Sc4AgZn [P4/mmm], (110) surface, 6.9 Å film | r²SCAN | surface energy γ 1.17 J m⁻²